Computed values

BiSr$_2$H$_2$ in No. 139 by SevenNet-0 (machine-learned potential) (remark: doubtful: it relaxed to a cell whose proportions differ from the given one's by over 8%; without LO-TO splitting) → top optical phonon 953 cm⁻¹
Sr$_4$P$_2$BrI in No. 166 by PET-OMat-S (machine-learned potential) (remark: without LO-TO splitting) → top optical phonon 260 cm⁻¹
inverse perovskite SnSr$_3$O by DFT-LDA (remark: without LO-TO splitting) → top optical phonon 266 cm⁻¹
CuCoLaCa in No. 38 by DFT (PBEsol) (remark: without LO-TO splitting) → top optical phonon 194 cm⁻¹
V2In in I4/mmm, -3% biaxial strain in the (001) plane, other dimensions held by DFT (PBEsol) (remark: without LO-TO splitting) → top optical phonon 313 cm⁻¹
Pd2AuIn in P4/mmm by PET-OMAD-S (machine-learned potential) (remark: without LO-TO splitting) → top optical phonon 185 cm⁻¹
BaSe$_2$S in No. 113, -1% uniaxial strain along [100] by HSE06 hybrid DFT (remark: without LO-TO splitting) → top optical phonon 393 cm⁻¹
V$_2$TaHfGe$_2$ in No. 99 by DFT (PBEsol) (remark: without LO-TO splitting) → top optical phonon 332 cm⁻¹